Task: estimate the r²SCAN ΔSCF on r²SCAN+rVV10 geometries result for F-terminated Si(100)-(2×1) (one F per dimer atom).
Answer: Si 2p3/2 binding energy (interior line, about 6 Å deep, referenced to the vacuum level, calibrated to one measured line) 105.54 eV